VNiGe [Pnma], (101)-oriented surface by r2SCAN meta-GGA => surface energy per unit area 2.00 J/m²
ordered Sn0.25Ge0.5Si0.25 [I-42d], (001)-oriented surface by r2SCAN meta-GGA (remark: may be polar) => surface energy per unit area 1.01 J/m²
ordered Hf0.875Zr0.125O2 [P1], (10-1)-oriented surface by r2SCAN+rVV10 => surface energy per unit area 1.68 J/m²
Sr2Pd [Pnma], (001)-oriented surface by r2SCAN meta-GGA => surface energy per unit area 0.38 J/m²